Mg₃CdTeS₃ (space group #160) (-1% uniaxial strain along [11-20]) was studied in DFT (PBEsol), where its ε_s equals 7.9.
Within r2SCAN+SOC, Y8Si5C (space group I-4) is found to have a calculated E_g of 0.00 eV.